Calculated properties

GW (G0W0 from PBE) run on ordered Hf0.5Zr0.5SSe in Pm, #6, uniaxial strain ∥ [010]: +1.6% finished: calculated minimum direct energy gap = 1.270 eV